Computed values

A two-dimensional crystal of BiSbSeTe<sub>2</sub> (two layers, turned 180°, Te over Sb) was studied in DFT-HSE06, where its computed bandgap equals 0.75 eV.